First-principles data

We ran HSE06+D3(BJ) on Ta₂PTe₇I₂ in P1 (well-separated dopants) (remark: doubtful: it includes the strain energy of another functional's geometry) and found that its defect–defect interaction energy (negative if attractive) is -0.590 eV. We ran DFT-HSE06 on Bi2Si3O8Br in P1 (far pair) (remark: doubtful: it includes the strain energy of another functional's geometry) and found that its defect–defect interaction energy (negative if attractive) is -5.445 eV. We ran DFT-HSE06 on Ti₉Ge₂Te₁₆ in Cm (close dopant pair) (remark: doubtful: it includes the strain energy of another functional's geometry) and found that its defect–defect interaction energy (negative if attractive) is 0.007 eV. We ran DFT-r2SCAN on Rb₄Sn₂Te₉I in Cm (intermediate pair configuration) (remark: doubtful) and found that its defect–defect interaction energy (negative if attractive) is -0.232 eV. We ran DFT-PBEsol on Li₅C₉PO₁₀ in Cm (intermediate pair configuration) and found that its defect–defect interaction energy (negative if attractive) is -1.442 eV. We ran r2SCAN-L on Al₂₁Si₂P₁₀As₉ in P3 (well-separated dopants) (remark: doubtful: it includes the strain energy of another functional's geometry) and found that its defect–defect interaction energy (negative if attractive) is -0.066 eV. When PtAu₅Zn₂ in R3m (intermediate pair configuration) is calculated with MACE-MPA-0 (machine-learned potential), the defect–defect interaction energy (negative if attractive) is 0.340 eV. We ran SevenNet-0 (machine-learned potential) on Mg₅CrSi₆O₁₈ in Imm2 (close dopant pair) and found that its defect–defect interaction energy (negative if attractive) is 0.440 eV. When Mg₅SbZn₃S₉ in P1 (well-separated dopants) is calculated with DFT-r2SCAN (remark: doubtful: the cell, or its vacuum, may be too small for this result), the defect–defect interaction energy (negative if attractive) is -0.039 eV. When Mn₈Al₇As in Cmmm (intermediate pair configuration) is calculated with DFT-r2SCAN (remark: doubtful), the defect–defect interaction energy (negative if attractive) is -0.026 eV. When Mg₆FePd₅In₂ in C2/m (well-separated dopants) is calculated with PET-OMat-S (machine-learned potential), the defect–defect interaction energy (negative if attractive) is 0.029 eV. We ran Hartree-Fock on Rb2K4Tl2SeCl7 in P1 (middle pair) (remark: doubtful: it includes the strain energy of another functional's geometry) and found that its defect–defect interaction energy (negative if attractive) is -0.717 eV. We ran DFT-HSE06 on Ga₉Al₆P₃As₁₀Te₂ in P1 (close dopant pair) (remark: doubtful: it includes the strain energy of another functional's geometry) and found that its defect–defect interaction energy (negative if attractive) is 0.106 eV. When AlZn₅SeTe₅ in P1 (well-separated dopants) is calculated with AM05 (remark: doubtful: it includes the strain energy of another functional's geometry), the defect–defect interaction energy (negative if attractive) is 0.119 eV. When Ga8BiSe7 in C2/m (close pair) is calculated with r2SCAN+D3(BJ) (remark: doubtful), the defect–defect interaction energy (negative if attractive) is -0.536 eV. We ran PET-OMat-S (machine-learned potential) on InSn5O3F3Br3 in P1 (close pair) and found that its defect–defect interaction energy (negative if attractive) is -0.039 eV.